{"compound": "O vacancy with added H near the interface of orthorhombic Hf0.5Zr0.5O2(100) on amorphous SiO2", "system": "d = 0.7 Å from interface 1, in the o-Hf₀.₅Zr₀.₅O₂ region", "method": "r2SCAN", "remark": "one site in one model; a metastable level in HSE06; the passivant doesn't stay bonded at the defect; its depth differs with its charge; the same calculation in HSE06 missed its lab check", "E_t − E_V (+2/+1, o-Hf₀.₅Zr₀.₅O₂) [eV]": 1.11}